Computed values

Task: estimate the PBE+SOC result for As2 Ba1 Co1 Fe1 (I-4m2) ((001) biaxial strain, ε = -2%).
Answer: density of states within about 0.2 eV of the Fermi level 0.563 states/eV per atom

Q: What does optB86b-vdW give for Se3 Ta1 Te1 W1 (P3m1) (ε = -2.4% along [11-20], all other strain components zero)?
A: The density of states within about 0.2 eV of the Fermi level is 0.701 states/eV per atom.

Task: estimate the DFT (PBE) result for Ag1 Na2 O4 Sb1 (P-6m2).
Answer: density of states within about 0.2 eV of the Fermi level 0.232 states/eV per atom

Q: What does PBE+D3(BJ) give for Ge2 Pb3 Si1 (P3m1) (external pressure of 1 GPa)?
A: The density of states within about 0.2 eV of the Fermi level is 0.143 states/eV per atom.

Q: What does LAK give for Al1 C1 Nb1 Ti1 (P-3m1)?
A: The density of states within about 0.2 eV of the Fermi level is 0.285 states/eV per atom.

Task: estimate the DFT (LDA) result for Au3 In4 Sn2 (P-3m1) (+1.5% [0001] uniaxial strain).
Answer: density of states within about 0.2 eV of the Fermi level 0.380 states/eV per atom

Q: What does DFT (PBEsol) give for Li2 Mg1 Sb1 (P63/mmc)?
A: The density of states within about 0.2 eV of the Fermi level is 0.445 states/eV per atom.

Task: estimate the DFT (PBEsol) result for Si6 Ta1 Ti1 V1 (P2) ((001) biaxial strain, ε = -3%).
Answer: density of states within about 0.2 eV of the Fermi level 0.266 states/eV per atom, energy relative to the unstrained cell 37.77 meV/atom and mean in-plane stress, positive in tension -15.53 GPa

Task: estimate the DFT (LDA) result for Nb1 S4 W1 (P-6m2).
Answer: density of states within about 0.2 eV of the Fermi level 0.418 states/eV per atom

Task: estimate the DFT (r2SCAN) result for Fe2 Mn1 Pt3 (P2/m).
Answer: density of states within about 0.2 eV of the Fermi level 0.527 states/eV per atom, spin polarisation near the Fermi level -40.29 % and largest spin moment on one atom 3.972 μB

Q: What does RPBE give for an ultrathin sheet of Ta1 Te4 W1?
A: The density of states within about 0.2 eV of the Fermi level is 0.290 states/eV per atom.

Task: estimate the PBE+rVV10L result for Br5 Cd2 Cl1 Fe1 (P3m1).
Answer: density of states within about 0.2 eV of the Fermi level 0.405 states/eV per atom, spin polarisation near the Fermi level -100 % and largest spin moment on one atom 3.505 μB

Task: estimate the RPBE result for S2 Se2 Ti1 W1 (P-6m2) (with the lattice vectors of WNbS2Se2).
Answer: density of states within about 0.2 eV of the Fermi level 0.199 states/eV per atom

Q: What does DFT (PBE) give for Cr1 Fe2 Hf1 (P4/mmm) (-2.4% [001] uniaxial strain)?
A: The density of states within about 0.2 eV of the Fermi level is 1.245 states/eV per atom, the mean Fermi velocity is 1.878 10⁵ m/s, the energy relative to the unstrained cell is 5.879 meV/atom and the uniaxial stress, positive in tension is -5.003 GPa.

Task: estimate the r2SCAN+rVV10 result for Al1 B1 P2 (Cmm2).
Answer: density of states within about 0.2 eV of the Fermi level 0.038 states/eV per atom

Q: What does DFT (LDA) give for GaN (P-6m2)?
A: The density of states within about 0.2 eV of the Fermi level is 0.297 states/eV per atom and the mean Fermi velocity is 5.016 10⁵ m/s.